Computed values

compound  space group  case  theory  remark  result
hexagonal gallium mononitride  -  phosphorus-calcium pair (P_N–Ca_Ga), total magnetic moment 1 μB for q = 0 and 0 μB for q = -1  DFT (r2SCAN)  the pair isn't bound at some charges; such energies were too low in their lab check  Eem^vert (e⁻ capture, initial q = 0) 1.22 eV; vertical photoionization energy for electron emission from charge state -1 2.10 eV; vertical emission energy for recombination of a valence band hole with the defect in charge state -1 0.26 eV; Franck-Condon photoionization energy for hole release from charge 0 1.15 eV
4H-SiC  P63mc  N on C's site next to O on C's site, on the hexagonal site of C and the hexagonal site of C, net spin 1 μB at charge +2 and 0 μB at charge +1, in a metastable form at charge +1  HISS  the pair isn't bound at some charges; such values missed their lab check  Eem^vert (e⁻ capture, initial q = +2) 0.80 eV; vertical photoionization energy for electron emission from charge state +1 2.69 eV; vertical emission energy for recombination of a valence band hole with the defect in charge state +1 0.99 eV; Franck-Condon photoionization energy for hole release from charge +2 2.88 eV
monoclinic zirconium(IV) oxide  No. 14  substitutional lead on the zirconium site, total magnetic moment 0 μB for q = 0 and 1 μB for q = -1  hybrid DFT (HSE06)  one charge is never the lowest (negative U); such energies were too low in their lab check  Eem^vert (e⁻ capture, initial q = 0) 0.92 eV; vertical photoionization energy for electron emission from charge state -1 3.19 eV
diamond cubic elemental silicon  No. 227  nickel-selenium pair (Ni_i–Se_Si), total magnetic moment 1 μB for q = +1 and 0 μB for q = 0  hybrid DFT (HSE06)  such energies were too low in their lab check  Eem^vert (e⁻ capture, initial q = +1) 0.29 eV; vertical photoionization energy for electron emission from charge state 0 0.39 eV; vertical emission energy for recombination of a valence band hole with the defect in charge state 0 0.75 eV; Franck-Condon photoionization energy for hole release from charge +1 0.85 eV
ordered Hf0.5Zr0.5O2  No. 7  nitrogen interstitial, total magnetization (μB): 0 for q = +3, 1 for q = +2, metastable minimum for q = +3  hybrid DFT (HSE06)  such energies were too low in their lab check  Eem^vert (e⁻ capture, initial q = +3) 3.06 eV
polar orthorhombic hafnium(IV) oxide  No. 29  substitutional indium on the hafnium site, total magnetic moment 1 μB for q = 0 and 0 μB for q = -1  DFT (r2SCAN)  the same atoms are lower as another defect; such energies were too low in their lab check  Eem^vert (e⁻ capture, initial q = 0) 4.01 eV; Franck-Condon photoionization energy for hole release from charge 0 0.93 eV
β-Si3N4  P63/m  C on Si's site next to Ge on Si's site, net spin 1 μB at charge -1 and 0 μB at charge -2  DFT (r2SCAN)  such energies were too low in their lab check  Eem^vert (e⁻ capture, initial q = -1) 0.06 eV; vertical photoionization energy for electron emission from charge state -2 3.20 eV; vertical emission energy for recombination of a valence band hole with the defect in charge state -2 1.79 eV; Franck-Condon photoionization energy for hole release from charge -1 4.93 eV
β-Ga2O3  C2/m  K on Ga's site, on the Ga site with 4 O neighbours at a mean 1.84 Å, net spin 4 μB at charge +2 and 3 μB at charge +1, in a metastable form at charge +1  HISS  the same atoms are lower as another defect; the spin is unsure; such values missed their lab check  Eem^vert (e⁻ capture, initial q = +2) 3.09 eV